[LAK on r²SCAN geometries] glassy InGaZnO4, Ga atom (bonded to 4 O; 3.01 Å from the defect) at an O vacancy holding two H (charge +2; as one H on metal and a hydroxyl; the missing O was bonded to 3 In and 1 Zn; nearest metals Zn at 1.7 Å, In at 2.2 Å, In at 2.3 Å, In at 2.5 Å and Zn at 3.0 Å) (remark: such values missed their lab check; a learned potential made the glass): NQCC C_Q for Ga-71 = 8.7 MHz